Calculated properties

crystal & system & method & transition-state interatomic distance of the H–N bond made in the reaction [Å] & transition-state interatomic distance of the Sn–O bond made in the reaction [Å] & d(O–H) at the TS (bond cleaved) [Å] & d(Sn–N) at the TS (bond cleaved) [Å] & lower bound on ν‡ (imaginary mode, absolute value) [cm⁻¹] \\
\hline
hydroxylated wurtzite-structure ZnO(10-10) slab with 3.0 on-top OH, 3.0 bridging OH and 3.0 H2O per nm² & reaction O-H* + Sn(NMe2)4 → O-Sn(NMe2)3* + HNMe2 (first ligand exchange), lateral cell area of 1.34 nm² & r2SCAN+rVV10 & 1.40 & 2.18 & 1.13 & 2.12 & 99 \\